compound & space group & method & electron work function [eV] \\
\hline
Ti$_2$Zr (11-21) surface & P6/mmm, No. 191 & r²SCAN & 3.40 \\